Calculated properties

[HSE06] rhombohedral Ta2Mo5 (10-11) surface (space group R-3m, no. 166), 3.8 Å film: computed energy band gap = 0.0 eV